Calculations on ScIn2Te4 in R-3m with r2SCAN+rVV10 yield an E_form of -0.71 eV per atom.
Calculations on the (100) facet of AgZn2O(BO3) in P2_1/c with r2SCAN yield a valence band maximum below the vacuum level of 6.05 eV.
With r2SCAN+rVV10, we obtain for the (111) surface of BiScS2 in C2/c an E_vac − EF of 4.43 eV.
With HSE06, we obtain for Na2Ti3O7 (disodium trititanate) in P2_1/m a calculated lowest direct bandgap of 4.86 eV. Experimentally, it has an optical gap of 3.7 eV (pristine, undoped, UV-vis diffuse reflectance).